Simulation summary

| Formula | Space group | System | Functional | Density of states within about 0.2 eV of the Fermi level [states/eV per atom] | Energy relative to the unstrained cell [meV/atom] | Mean in-plane stress, positive in tension [GPa] |
|---|---|---|---|---|---|---|
| Ti4RhPd | P4/mmm | -3% biaxial strain in the (001) plane | GGA-PBEsol | 0.657 | 14.10 | -4.191 |
| Nb4Mn intermetallic | No. 87 | +3% biaxial strain in the (001) plane | GGA-PBEsol | 0.894 | 24.62 | 7.767 |